AgGaSeTe in I212121, #24 by vdW-DF3-opt2 -> formation enthalpy -0.3 eV per atom
Zr3NiN in Cmcm, #63 by r²SCAN+rVV10 -> volume per atom 16 Å³ per atom